First-principles data

| Crystal | Case | Method | Remark | Result |
|---|---|---|---|---|
| Mo(110)/a-Al2O3/Mo(110) (+6.2 O/nm²) | O atom (bonded to 2 Al at 1.72 to 1.88 Å and 1 Y at 2.17 Å; bonded to the added Y; 3.4 Å into the amorphous Al2O3 from the electrode's outer plane) at Y on Al's site (2.4 Å into the amorphous Al2O3 from the electrode's outer plane) in a stack | LAK ΔSCF on r²SCAN geometries | atoms' shifts narrowly missed their lab check; one small model of the interface; the stack has a lower, rebuilt form | core-level O 1s binding-energy shift (relative to the same atom without the defect) -0.41 eV |
| non-crystalline In–Ga–Zn oxide with [In]:[Ga]:[Zn] = 1:1:2 | O atom (neighbours Ga at 1.98 Å (which has 4 O), In at 2.06 Å (6 O), In at 2.09 Å (5 O); 2.55 Å from the defect) at interstitial H (charge -1; as H on metal; nearest metals Zn at 1.6 Å, Ga at 1.7 Å, Ga at 3.5 Å, In at 3.5 Å and In at 3.6 Å) | LAK ΔSCF on r²SCAN geometries | not checked against measurements; a learned potential made the glass; usually not the lowest form at this charge; without the cell's charged background, about 0.2 eV higher per unit of positive charge | core-level O 1s binding-energy shift (relative to its element's mean in the defect-free film) -0.47 eV |
| amorphous Ga-Zn mixed oxide with a molar Ga-to-Zn ratio of 1:1 | O atom (neighbours Ga at 1.81 Å (which has 4 O), Ga at 1.82 Å (4 O), Zn at 2.03 Å (5 O)), quenched, defect-free, sample ID 5 | HSE06 ΔSCF on r²SCAN geometries | not checked against measurements; a learned potential made the glass | core-level O 1s binding-energy shift (relative to its element's mean in the defect-free film) 0.01 eV |
| amorphous In-Zn mixed oxide with a molar In-to-Zn ratio of 1:3 | O atom (neighbours Zn at 1.97 Å (which has 4 O), Zn at 2.01 Å (4 O), In at 2.10 Å (5 O), In at 2.34 Å (6 O)), quenched, defect-free, sample ID 5 | HSE06 ΔSCF on r²SCAN geometries | not checked against measurements; a learned potential made the glass | core-level O 1s binding-energy shift (relative to its element's mean in the defect-free film) -0.09 eV |
| amorphous Al2O3 on amorphous SiO2 | O atom (bonded to 3 Al at 1.78 to 1.92 Å; 2.7 Å from the defect's centre; 0.5 Å into the amorphous Al2O3 from the interface) at interstitial O (charge -2; 0.4 Å into the amorphous SiO2 from the interface) in a stack | r²SCAN ΔSCF on HSE06 geometries | atoms' shifts narrowly missed their lab check; one small model of the interface; includes a wider rearrangement of the stack; atoms move off their sites; a lower structure may be missing | core-level O 1s binding-energy shift (relative to the mean line inside the amorphous Al2O3 without the defect) -2.22 eV |
| interface model of orthorhombic Hf0.5Zr0.5O2(100) on a-SiO2 | O atom (bonded to 1 Si at 1.64 Å, 1 Zr at 2.18 Å and 1 Hf at 2.35 Å; 3.9 Å from the defect's centre; 0.3 Å into the orthorhombic Hf0.5Zr0.5O2 from the interface) at an O vacancy with added 2 H (charge -2; 0.1 Å into the amorphous SiO2 from the interface) in a stack | r²SCAN ΔSCF on HSE06 geometries | atoms' shifts narrowly missed their lab check; one small model of the interface; the alloy is an ordered stand-in | core-level O 1s binding-energy shift (relative to the mean line inside the orthorhombic Hf0.5Zr0.5O2 without the defect) 0.00 eV |
| amorphous In-Zn mixed oxide with a molar In-to-Zn ratio of 2:1 | O atom (neighbours In at 2.10 Å (which has 5 O), In at 2.13 Å (5 O), In at 2.20 Å (5 O); 2.62 Å from the defect) at an O vacancy holding one H (charge +1; as H on metal; the missing O was bonded to 4 In; nearest metals In at 2.1 Å, In at 2.2 Å, In at 2.4 Å, In at 2.8 Å and Zn at 3.7 Å) | HSE06 ΔSCF on r²SCAN geometries | not checked against measurements; a learned potential made the glass; the structure isn't a minimum in HSE06; without the cell's charged background, about 0.2 eV higher per unit of positive charge | core-level O 1s binding-energy shift (relative to its element's mean in the defect-free film) 0.34 eV |
| c-In2O3 | complex formed by Mo replacing In and an O interstitial, charge +3, on the In site with 6 O at 2.13 to 2.23 Å, atom: O with 1 O at 1.46 Å, 1 Mo at 2.01 Å and 1 In at 2.23 Å, part of the defect | r²SCAN ΔSCF | such values missed their lab check | core-level O 1s binding-energy shift (relative to the perfect crystal) 3.84 eV; initial-state part of the O 1s shift (relative to the perfect crystal) 3.71 eV; final-state (screening) part of the O 1s shift (relative to the perfect crystal) 0.13 eV |
| ZrO2 on Al2O3 (both amorphous) | O atom (bonded to 1 Al at 1.96 Å and 2 Zr at 1.99 to 2.13 Å; 2.3 Å from the defect's centre; 0.9 Å into the amorphous ZrO2 from the interface) at an O vacancy (charge 0; 1.1 Å into the amorphous Al2O3 from the interface) in a stack | HSE06 ΔSCF | atoms' shifts narrowly missed their lab check; one small model of the interface | core-level O 1s binding-energy shift (relative to the mean line inside the amorphous ZrO2 without the defect) -0.22 eV |
| non-crystalline In–Ga–Zn oxide with [In]:[Ga]:[Zn] = 2:3:1 | O atom (neighbours Ga at 1.87 Å (which has 5 O), Ga at 1.92 Å (4 O), Zn at 2.05 Å (5 O); 2.42 Å from the defect) at an O vacancy holding one H (charge -1; as H on metal; the missing O was bonded to 1 In, 2 Ga and 1 Zn; nearest metals Zn at 1.6 Å, Ga at 2.0 Å, Ga at 2.1 Å, In at 2.5 Å and Ga at 2.9 Å) | r²SCAN ΔSCF | not checked against measurements; a learned potential made the glass; it may ionize in a larger cell; metals trap two of the electrons, and in HSE06 such forms are almost never as stable as charge +1; without the cell's charged background, about 0.2 eV higher per unit of positive charge | core-level O 1s binding-energy shift (relative to its element's mean in the defect-free film) -0.11 eV |
| clean (101)-oriented anatase-type TiO2 surface | O atom (bonded to C, and to Ti of the surface; accepting an H bond from O) of intact adsorbed acetylacetone (enol), θ = 0.86 nm⁻² | PBEsol ΔSCF on r²SCAN+rVV10 geometries | not checked against measurements | core-level O 1s binding-energy shift (relative to O bonded to C in gaseous Hacac) 0.39 eV |
| TiN(001)/a-SiO2/TiN(001) (+1.7 O/nm²) | O atom (bonded to 2 Si at 1.62 to 1.65 Å with an angle of 127°; 2.8 Å from the defect's centre; 4.3 Å into the amorphous SiO2 from the electrode's outer plane) at N on O's site (1.9 Å into the amorphous SiO2 from the electrode's outer plane) in a stack | PBEsol ΔSCF on r²SCAN geometries | atoms' shifts narrowly missed their lab check; one small model of the interface; the shift's zero is unsure by a few tenths of an eV | core-level O 1s binding-energy shift (relative to the mean line 3 to 5.5 Å from the metal in the amorphous SiO2 without the defect) -0.19 eV; initial-state part of the O 1s shift (relative to the mean line 3 to 5.5 Å from the metal in the amorphous SiO2 without the defect) -0.13 eV; final-state (screening) part of the O 1s shift (relative to the mean line 3 to 5.5 Å from the metal in the amorphous SiO2 without the defect) -0.06 eV |